When WO3 on W(110) is calculated with rev-vdW-DF2 (remark: this method missed its lab check), the adsorption energy (negative if bound) is -6.03 eV and the formation energy (against W(s), H2O(g) and H2(g)) is -2.92 eV. When the CpRu(CO)2Me–purge–HI–purge–H2–purge sequence for thermal ALD of Ru on Ru(0001) (doses: 10 Pa for 2 s then 100 Pa for 10 s then 100 Pa for 10 s, with 5 s purges) is calculated with a mean-field microkinetic model on optB88-vdW//rev-vdW-DF2 (worse than guessing on published processes) (remark: this model missed its lab check; the model has no sink for the precursor's carbon, so any that stays limits growth; no growth of Ru, with solid C favoured; that may be false, as this functional puts deposition too far uphill), the net Ru growth per cycle (200 °C) is 0.00 atoms/nm² and the net Ru growth per cycle (300 °C) is 0.00 atoms/nm². We ran rev-vdW-DF2 on a 5-layer stack of WS2 in AbA BcB CaC BcB CbC stacking (stacking order: bottom → top, anions: uppercase) (remark: not checked against measurements) and found that its spacing between the facing atomic planes of layers 1 and 2 (from the bottom) is 3.051 Å, its spacing between the facing atomic planes of layers 2 and 3 (from the bottom) is 3.050 Å, its spacing between the facing atomic planes of layers 3 and 4 (from the bottom) is 3.050 Å and its spacing between the facing atomic planes of layers 4 and 5 (from the bottom) is 3.056 Å. When the reaction WCl5(g) + 2 SiCl4(g) + 13/2 H2(g) → WSi2(s) + 13 HCl(g) is calculated with RPBE//rev-vdW-DF2 (remark: this method missed its lab check, putting depositions too far uphill), the electronic reaction energy is 5.11 eV, the reaction free energy with each gas at 1 bar (200 °C) is 2.56 eV, the reaction free energy with each gas at 1 bar (300 °C) is 2.03 eV and the reaction free energy with each gas at 1 bar (400 °C) is 1.50 eV. We ran LAK + Boltzmann transport with a constant mean free path on B2 RhTi (geometry optimized at the r²SCAN level) (remark: the same calculation in r2SCAN missed its lab check; the lattice has imaginary phonons at 295 K in one or more functionals) and found that its apparent carrier density from the size of the mean Hall coefficient at 295 K is 6.81 ×10²² cm⁻³ and its Hall mobility at 295 K per nm of mean free path is 1.69 cm²/(V s). We ran r2SCAN+rVV10 on AlCl3 adsorbed on amorphous Ta2O5 with 4.7 OH per nm² (coverage 0.79 per nm², intact) (remark: not checked against measurements; partly dissociated, with a bond stretched by over 18%; one small patch, and a learned potential made the glass; counts from the monomer, though the vapour can be largely dimers; the surface is metastable, as it has a lower form) and found that its adsorption energy (negative if bound) is -2.63 eV. When perovskite SrTiO3 with 3 Ba for Sr in 4 formula units (lowest arrangement found, (110) film at +2% biaxial strain, space group Pm, pseudocubic axes a ≤ b) is calculated with r2SCAN+rVV10 (remark: not checked against measurements; for one orientation of the dopants), the lattice constant a is 4.000 Å, the lattice constant b is 4.000 Å, the lattice constant c is 4.058 Å, the volume per formula unit is 64.90 Å³, the mean bond angle at the anions that join octahedra is 170.9 degrees and the largest deviation of a cell angle from 90° is 1.7 degrees. When an In atom (bonded to 6 O at 2.11 to 2.32 Å) (the lower in coupling of 2 such) in reduced-density amorphous InGaZnO4 (ρ = 5.53 g cm⁻³) (quenched structure 5, no defects) is calculated with r2SCAN with semicore states (remark: such values missed their lab check, which had only other elements; a learned potential made the glass), the quadrupole coupling C_Q of ¹¹⁵In is -238 MHz. When the gas-phase dissociative ionization e⁻ + SnMe(OMe)2 → Sn(OMe)2 + CH3⁺ + 2 e⁻ is calculated with r2SCAN-D4//ωB97X-D3(BJ) (remark: not checked against measurements), the thermochemical threshold energy at 0 K is 10.89 eV. When H transfer from adsorbed CH3NCH2 to the Mo/Si-terminated tetragonal MoSi2(110) surface to give CH2NCH2* and H* is calculated with harmonic transition-state theory on optB88-vdW//rev-vdW-DF2 (remark: the same calculation in rev-vdW-DF2 missed its lab check on barriers), the log10 of the forward rate constant in s⁻¹ (200 °C) is 3.7, the log10 of the forward rate constant in s⁻¹ (300 °C) is 5.3, the log10 of the forward rate constant in s⁻¹ (400 °C) is 6.4, the log10 of the backward rate constant in s⁻¹ (300 °C, per site at unit coverages) is 8.1 and the log10 of the reaction probability per collision from the gas (300 °C) is 0.0. We ran r2SCAN on r2SCAN+rVV10 geometries on the reaction Si-Si + NH3 → Si-NH2 + H-Si of one molecule with one Si-Si bond in hydrogenated amorphous silicon, with 10% H (modelled as H12Si108) (at one 2.48 Å bond picked for a low transition state, with the attacked Si bonded to 1 H and 3 Si, and the leaving Si to 4 Si at angles of 101°, 118° and 126° to the bond) (remark: the same calculation in r2SCAN+rVV10 missed its lab check on reaction energies; a learned potential made the glass; some cells of the glass have a lower form) and found that its reaction energy (from the free gas and the empty glass, negative if favourable) is -0.40 eV. We ran hybrid DFT (HSE06) on V_Ga in CuAu-type In0.5Ga0.5As (atomically ordered alloy, global-minimum geometry for each charge state q) (remark: a charge isn't stable at this strain; not checked against measurements) and found that its change in formation energy at a hydrostatic volume change of +1.5% (charge -3, Fermi level at the valence band top) is 73 meV and its change in formation energy at +2% biaxial strain in the (001) plane (charge -3, Fermi level at the valence band top) is 90 meV. We ran r2SCAN+rVV10 on the reaction SiMe2(tBu)(NMe2) → SiMe2(tBu)* + NMe2* (SiMe2(tBu)(NMe2) = (tert-butyl)(dimethylamino)dimethylsilane) on Cu(111) (clean surface) (surface cell area 0.88 nm²) and found that its Si-N distance at the transition state (a bond that the reaction breaks) is 2.56 Å and its lower bound on the transition state's imaginary frequency is 160 cm-1. When the gas-phase reaction Ga(allyl) → Ga + allyl is calculated with ωB97M-V//ωB97X-D3(BJ) (remark: not checked against measurements), the bond dissociation energy at 0 K is 2.25 eV. We ran rev-vdW-DF2 on the reaction SiHCH3* → CH3* + SiH* on Si-terminated CoSi2(111) (remark: not checked against measurements) and found that its reaction energy (each species adsorbed separately) is 0.08 eV. When SrNi2P2 (strontium nickel phosphide) (I4/mmm) (geometry optimized at the r²SCAN level) is calculated with PBEsol + Boltzmann transport with a constant relaxation time (remark: the same calculation in r2SCAN missed its lab check on Hall coefficients for a constant mean free path; a component's sign depends on the scattering that is assumed; so anisotropic that a polycrystal's value can lie far from the mean), the ordinary weak-field Hall coefficient at 295 K (negative if electron-like) (field along a) is 0.299 ×10⁻¹⁰ m³/C, the ordinary weak-field Hall coefficient at 295 K (negative if electron-like) (field along c) is -0.258 ×10⁻¹⁰ m³/C and the ordinary weak-field Hall coefficient at 295 K (negative if electron-like) (averaged over directions) is 0.113 ×10⁻¹⁰ m³/C. We ran r2SCAN (VASP) on Ta on Al's site at the coherent twin boundary on (111) in aluminium (Al) (Fm-3m) (remark: not checked against measurements; the reference site may not be converged) and found that its segregation energy (on the site nearest the fault plane, negative if bound) is -0.059 eV. When the reactant complex of the gas-phase reaction Si(CH3)2(N(CH3)2)2 + Si(OH)(NH2)3 → Si(CH3)2(N(CH3)2)(OSi(NH2)3) + HN(CH3)2 (singlet; second reactant: a molecular model of a silanol on nitride; surface modeled: silicon nitride) is calculated with PBE0-D3(BJ)//ωB97X-D3(BJ) (remark: not checked against measurements), the enthalpy at 298 K relative to the separated reactants is -37.0 kJ/mol. We ran hybrid DFT (HSE06) on intermetallic Pd3Ga7 (Im-3m) (geometry optimized at the r²SCAN level) and found that its mean Fermi velocity is 11.0 ×10⁵ m/s. When F on O's site in amorphous In-Ga-Zn oxide (In:Ga:Zn = 1:3:6) (at an O site originally bonded to Ga at 1.87 Å, Ga at 1.95 Å, Zn at 1.99 Å, Zn at 2.33 Å) is calculated with DFT (r2SCAN) (remark: a learned potential made the glass; not checked against measurements; one site in one model; in a larger cell the conduction band may take its electrons), the transition level below conduction band (+1/-1) is -0.63 eV. When the band of the C-H stretch of CH2 bonded to C and N (mixed with the symmetric C-H stretch of CH3 bonded to N; the lower in wavenumber of 2 such; one mode per cell) at the reacting site after the step O-H* + Hf(NEtMe)4 → O-Hf(NEtMe)3* + HNEtMe on Ge(100)-(2×1) with coadsorbed OH and H (one pair per dimer, all OH along one edge of the dimer row) (1.3 nm² surface cell) is calculated with DFT (PBEsol) (remark: the product may have lower forms), the harmonic wavenumber is 2866 cm-1. We ran PBEsol on r2SCAN+rVV10 geometries on a shorted capacitor of polar (Pca21) Hf0.5Zr0.5O2 (001) between Mo(110) electrodes (8 cation planes thick, ordered alloy, bcc Mo strained to fit the film, abrupt single-domain model, polarization counted from cubic fluorite, with 1/2 O added for each outermost cation at its top interface, at the bottom electrode) (remark: the same calculation in r2SCAN+rVV10 missed its lab check; includes any change in the interface's bonding) and found that its change in the electron barrier on polarization switching (pointing away from the electrode minus toward it) is 0.19 eV. We ran r2SCAN + Boltzmann transport with a constant mean free path on intermetallic Lu3Ir (Pnma) (r2SCAN-relaxed structure, c < a < b) (remark: this method missed its lab check; the mean Hall coefficient's sign depends on the scattering that is assumed; the bands' parts of the mean Hall coefficient nearly cancel, so unequal scattering could change even its sign) and found that its ordinary weak-field Hall coefficient at 295 K (negative if electron-like) (field along a) is -5.99 ×10⁻¹⁰ m³/C, its ordinary weak-field Hall coefficient at 295 K (negative if electron-like) (field along b) is 3.08 ×10⁻¹⁰ m³/C, its ordinary weak-field Hall coefficient at 295 K (negative if electron-like) (field along c) is -2.71 ×10⁻¹⁰ m³/C and its ordinary weak-field Hall coefficient at 295 K (negative if electron-like) (averaged over directions) is -1.87 ×10⁻¹⁰ m³/C. When an O atom (bonded to 2 In and 2 Ga; to 1 In and 2 Ga without the defect; 3.48 Å from the defect) at interstitial H (charge -1; as a hydroxyl; nearest metals Ga at 2.3 Å, In at 2.6 Å, Ga at 2.7 Å, In at 3.0 Å and Ga at 3.5 Å) in amorphous InGaO_x (In/Ga = 2/1) is calculated with HSE06 on r2SCAN geometries (remark: such values missed their lab check; a learned potential made the glass; it may ionize in a larger cell; metals trap two of the electrons, and in HSE06 such forms are almost never as stable as charge +1; includes a lasting rearrangement of the glass; the sign means little, as η is near 1), the quadrupole coupling C_Q of ¹⁷O is 3.09 MHz.